Computed values

r²SCAN on r²SCAN+rVV10 geometries predicts that a surface Cu atom (bonded to 9 Cu, and to Si of the adsorbate; level with the adsorbate-free surface's top heavy atom; Cu-Cu 2.50 to 2.59 Å, Cu-adsorbate Si 2.57 Å) beside reacted SiH3(NiPr2) (split into C6H16NSi (on Cu) and H (on Cu)) on bare Cu(111) (coverage 1.14 per nm²) (remark: other products may be lower) has a ground-state QTAIM charge of Cu of 0.01 e and a QTAIM charge of Cu in the presence of the core hole, including the hole's charge of 0.50 e.